Simulation summary

Calculations on a short-circuited LaNiO3(001)/HfO2(001)/LaNiO3(001) capacitor with a polar Pca2_1 film and NiO2-terminated electrodes (8 cation planes thick, cubic perovskite LaNiO3 strained to fit the film, abrupt single-domain model, polarization counted from cubic fluorite, planes counted from the interface that the polarization points away from) with r²SCAN+rVV10 (remark: not checked against measurements; the electrode is strained by up to 6.6%; an electrode reconstructed) yield an out-of-plane polar cation–anion displacement in cation layer 2 of 0.24 Å, an out-of-plane polar cation–anion displacement in cation layer 3 of 0.28 Å, an out-of-plane polar cation–anion displacement in cation layer 4 of 0.28 Å, an out-of-plane polar cation–anion displacement in cation layer 5 of 0.28 Å, an out-of-plane polar cation–anion displacement in cation layer 6 of 0.29 Å and an out-of-plane polar cation–anion displacement in cation layer 7 of 0.31 Å. With PBE0-D3(BJ), we obtain for gaseous TiCp2(OEt)2 a smallest Ti-C interatomic distance, central atom to ligand of 2.416 Å, a longest titanium-carbon distance from centre to ligand of 2.429 Å, an interatomic distance between the central titanium atom and the oxygen atom of the ligand of 1.860 Å, an IAO atomic charge at the Ti centre of 1.38 e and a q_Bader(Ti), central atom of 2.05 e. With transition-state theory on ωB97M-V//r²SCAN+rVV10, we obtain for HfCl4 adsorbed on a full inhibitor layer of hexanethiol (bound by HexSH + OH* → C6H13S* + H2O; 4.2 per nm²) on a-HfO2 slab with 6.7 surface OH per nm² (1.19 nm² cell) (remark: not checked against measurements; one patch of a glass that a learned potential made; the adsorbed precursor has a lower state, perhaps behind a barrier; with estimated vibrations) an Arrhenius activation energy Ea,des for desorption of the intact molecule, T = 250 °C of 0.98 eV, a log10(k_des/s⁻¹) for molecular desorption at 150 °C of 6.5, a log10(k_des/s⁻¹) for molecular desorption at 250 °C of 8.7 and a log10(k_des/s⁻¹) for molecular desorption at 350 °C of 10.2. With HSE06 (partly with r²SCAN force constants) + T-matrix and Boltzmann transport, we obtain for Ti on Ga's site in beta-Ga2O3 [C2/m] (octahedral Ga site, charge +1, no free-carrier scattering, 1e20 defects/cm³) (remark: the same calculation in r2SCAN missed its lab check on dopants that give free carriers; the defect's scattering is probably a little low; the change in the bonds probably reaches beyond the atoms calculated) an average inverse relaxation time for phonon-defect scattering at 1.5 THz (force-constant change ΔK only) of 0.32 ns⁻¹, an average inverse relaxation time for phonon-defect scattering at 2 THz (force-constant change ΔK only) of 1.6 ns⁻¹, an average inverse relaxation time for phonon-defect scattering at 3 THz (force-constant change ΔK only) of 11 ns⁻¹, an average inverse relaxation time for phonon-defect scattering at 4 THz (force-constant change ΔK only) of 45 ns⁻¹ and an average inverse relaxation time for phonon-defect scattering at 6 THz (force-constant change ΔK only) of 26 ns⁻¹. With ωB97M-V//ωB97X-D3(BJ), we obtain for gaseous InCl(NH3) (name: amminechloroindium) an indium 5p content of the orbital containing the added electron in the fragmented negative ion of 93 % and a root-mean-square (RMS) radius of the attached electron's orbital in the fragmented anion of 2.6 Å. Calculations on an O atom (bonded to 2 Ga; to 1 In and 2 Ga without the defect; 1.58 Å from the defect) at interstitial H (charge +1; as a hydroxyl; nearest metals Ga at 2.3 Å, In at 2.5 Å, Ga at 2.7 Å, Ga at 2.8 Å and In at 3.1 Å) in amorphous In-Ga-O with In:Ga = 1:2 with LAK on r²SCAN geometries (remark: such values missed their lab check; a learned potential made the glass) yield a C_Q(¹⁷O) of -5.15 MHz. With optB88-vdW//rev-vdW-DF2, we obtain for NH2/Ir(111) with 3.1 acac nm⁻² preadsorbed (1.61 nm² cell, acac: acetylacetonate) (remark: the same calculation in rev-vdW-DF2 missed its lab check on clean surfaces; the layer rearranges into a lower form than its reference; the layer has a lower arrangement that the search missed; the search may have missed a lower arrangement of the layer; the clean surface's cell may differ in width) a change in adsorption energy relative to the clean surface (positive = weaker binding) of 0.70 eV. Calculations on the aqueous cleavage of the Si-O bond of Si(OH)2F-OSiH3 (a cluster model of SiO2) by H2SO4 (3 further explicit waters, etchant at 1 mol/L, its parts already together, associative path) with PBE0-D3(BJ)/SMD//B3LYP-D4 (remark: this method missed its lab check) yield a ΔGRC relative to isolated reactants (T = 25 °C) of 18.2 kJ mol⁻¹, a G(TS1) − G(separated reactants) for Si–O formation at 25 °C of 47.7 kJ mol⁻¹, a relative free energy ΔG of the adduct IM1 at 25 °C (separated reactants taken as zero) of 43.4 kJ mol⁻¹, a ΔG‡(TS2, H transfer) measured from the separated reactants at 25 °C of 68.0 kJ mol⁻¹, a ΔG of the second intermediate vs. separated reactants (adduct, 25 °C) of 68.7 kJ mol⁻¹ and a G(TS3, Si-O breaking) − ΣG(isolated reactants) at 25 °C of 71.0 kJ mol⁻¹. Calculations on gaseous SnH2Cl2 (name: dichlorodihydridotin) with CCSD(T)//ωB97X-D3(BJ) (remark: not checked against measurements) yield an IE_v of 11.43 eV, an adiabatic ionisation energy of 10.77 eV, an adiabatic electron affinity of 1.32 eV and a vertical electron detachment energy of the anion of 3.05 eV. With rev-vdW-DF2, we obtain for the reaction MoCp(CO)2(NO)* → Mo(CO)2(NO)* + (Cp)* on Mo(110) (remark: this method puts whole depositions too far uphill) an energy of reaction with all species adsorbed separately of 0.20 eV. Calculations on the gas-phase ion-pair formation e⁻ + MnI(CO)4 → MnI(CO)3⁻ + CO⁺ + e⁻ with r²SCAN-D4//ωB97X-D3(BJ) (remark: not checked against measurements; the double hybrid and the other functionals disagree) yield a thermochemical threshold at 0 K of 12.77 eV. With HSE06 ΔSCF on r²SCAN geometries, we obtain for an O atom (neighbours Zn at 1.91 Å (which has 3 O), Zn at 1.92 Å (4 O), Zn at 2.05 Å (4 O), In at 2.13 Å (6 O); 2.56 Å from the defect) at an O vacancy holding one H (charge +1; as H on metal; the missing O was bonded to 2 In and 2 Zn; nearest metals Zn at 1.9 Å, In at 2.1 Å, In at 2.3 Å, Zn at 2.9 Å and Zn at 3.5 Å) in amorphous In-Zn-O with In:Zn = 1:2 (remark: not checked against measurements; a learned potential made the glass; without the cell's charged background, about 0.2 eV higher per unit of positive charge) an O 1s XPS binding energy shift vs. the mean over O atoms in the defect-free film of 0.33 eV. With CCSD(T)//ωB97X-D3(BJ), we obtain for the gas-phase reaction MoCl5 + Si(CH3)(OSiH3)3 → Mo(CH3)Cl4 + SiCl(OSiH3)3 (second reactant: a molecular model of a methyl; surface modeled: a low-k organosilicate) (remark: not checked against measurements) a heat of reaction ΔH at 298 K of -14.9 kJ mol⁻¹. Calculations on the gas-phase dissociative electron attachment e⁻ + WCl5(NHMe) → WCl5⁻ + NHMe with B2GP-PLYP-D3(BJ)//ωB97X-D3(BJ) (remark: not checked against measurements) yield a thermochemical threshold at 0 K of -0.74 eV. Calculations on Ru(Me-amd) adsorbed on Ru(0001) (Me-amd: N,N'-dimethylacetamidinate) with rev-vdW-DF2 yield a net QTAIM charge on the adsorbate of -0.24 e, an adsorption-induced work function change at a coverage of one adsorbate per 1.02 nm² of -1.66 eV and a highest unscaled harmonic adsorbate frequency ω_max of 3083 1/cm. With PBEsol ΔSCF on r²SCAN+rVV10 geometries, we obtain for a surface Co atom (bonded to H and 9 Co; level with the adsorbate-free surface's top heavy atom; one of 3 alike) beside reacted EtSH (split into C2H5S (on Co) and H (on Co)) on bare Co(0001) (coverage 1.19 per nm²) (remark: its lab check passed, but had no case like this; other products may be lower; about the mean of a spin-split line) a Co 2p3/2 CLS relative to the substrate component of -0.17 eV. With HSE06-D3(BJ)//r²SCAN+rVV10, we obtain for dicarbonyl(cyclopentadienyl)(ethyl)ruthenium adsorbed on a full inhibitor layer of (dimethylamino)trimethylsilane (bound by SiMe3(NMe2) + H* → SiC3H9* + C2H7N; 0.7 per nm²) on methylated amorphous SiO2 (a model of SiOCH), with 2.8 Si-CH3 and 1.4 OH per nm² (1.45 nm² cell) (remark: not checked against measurements; one patch of a glass that a learned potential made; the slab may have a lower form) a molecular E_ads, negative for exothermic adsorption of -0.70 eV. Calculations on an isolated pair of neutral Zr and Tc atoms (lowest electronic state found, positive if the Tc end is positive) with scalar-relativistic r²SCAN yield a dipole moment at a separation of 0.3 Å of 1.24 D, a dipole moment at a separation of 0.35 Å of 1.74 D, a dipole moment at a separation of 0.4 Å of -2.66 D, a dipole moment at a separation of 0.45 Å of -0.16 D, a dipole moment at a separation of 0.5 Å of -0.03 D and a dipole moment at a separation of 0.6 Å of -1.95 D. With optB88-vdW//rev-vdW-DF2, we obtain for MoSi2-type ZnTi2 [I4/mmm, tetragonal] (remark: not checked against measurements) an E_f of -0.16 eV atom⁻¹. With ωB97M(2)//PBE0-D3(BJ), we obtain for the gas-phase reaction Ti(NHtBu)4 → Ti(NHtBu)3 + NHtBu (remark: not checked against measurements) a bond dissociation enthalpy at 298 K of 347.7 kJ mol⁻¹. Calculations on SnO2 (P42/mnm) heavily doped with Br to 1.7×10²¹ cm⁻³ (3.12% substitution of O) (periodic array of neutral dopants, at the undoped r2SCAN lattice, site symmetry m, no spin-orbit coupling) with LAK on r²SCAN geometries (remark: the same calculation in HSE06 missed its lab check; another form is close in energy, and other methods may prefer it) yield a Burstein–Moss shift ΔEBM (undoped host, rigid bands, same electron concentration) of 1.776 eV, a m*e,opt of the undoped host in the RBA at matched carrier density of 0.454 m_e and a bare plasma frequency ωp of the pristine host under rigid-band n-type doping to the same carrier density of 2.29 eV. Calculations on vacancy-compensated Sr-doped Pca2₁ HfO2, Sr on 3.12% of cation sites and vacancies on 1.56% of O sites ((111) film at -3% biaxial strain, one quasi-random Hf31SrO63 cell, lowest unconstrained path found for polarization reversal in 32 formula units) with DFT-LDA (remark: not checked against measurements; the path passes a structure below both polar states) yield a transition-state energy for polarization switching, relative to the initial polar state of 22.8 meV per formula unit. With r²SCAN+rVV10, we obtain for a surface Zr atom (bonded to 6 O and H, and to N of the adsorbate; 1.3 Å below the adsorbate-free surface's top heavy atom) beside the adsorbed product of the step SiMe3(NMe2) → SiMe3* + NMe2* on clean m-ZrO2(-111) (coverage 0.75 per nm²) (remark: the product may have lower forms) a shortest Zr–O bond of 2.08 Å, a longest Zr–O bond of 2.27 Å, a r(Zr-H) of 2.34 Å and a surface–adsorbate Zr–N bond length of 2.28 Å. Calculations on Si-site B substitution at the I3 (T2) fault lying in the (0001) plane of hexagonal Si (silicon) [P63/mmc, hexagonal] (charge -1, relative to its site in the bulk) with PBEsol on rescaled r²SCAN geometries (VASP) (remark: not checked against measurements) yield an E_seg (hexagonal stacking, 1.2 Å from the fault midplane) of -0.014 eV, a segregation energy in a cubic-stacked layer 2.0 Å from the fault centre of -0.043 eV and a segregation energy in a cubic-stacked layer 4.3 Å from the fault centre of -0.043 eV.